First-principles data

two-atom system of uncharged Te and Ba in free space, most stable electronic state found
functional: scalar-relativistic r2SCAN
energy of the next electron configuration found above the lowest at 1.8 Å separation: 0.56 eV
energy of the next electron configuration found above the lowest at 2 Å separation: 0.34 eV